Simulation summary

1. orthorhombic ordered LiGe0.5Si0.5S2 (space group Pmn21): r²SCAN per-atom electron population of the occupied Ge(4s) states 1.8, occupied Ge 4s band centre relative to the VBM -6.45 eV, per-atom electron population of the occupied Ge(4p) states 1.9, per-atom electron population of the occupied Si(3p) states 2.2, per-atom electron population of the occupied S(3p) states 4.8, occupied S 3p band centre relative to the VBM -2.79 eV
2. rhombohedral MoO6Sc2V (space group R3): r²SCAN+U avg. spin mag. moment per V (own + induced) 2 μ_B, avg. spin mag. moment per Mo (own + induced) 3 μ_B
3. Sc3CoSi3 (space group C2/m): r²SCAN formation energy per atom -0.8 eV/atom
4. trigonal AlNb3V8 (space group P3m1): r²SCAN calculated Eg 0.0 eV